DFT results

## PtInAl in R-3m, #166
DFT (PBEsol) results
magnetic moment: 0.00 μ_B/atom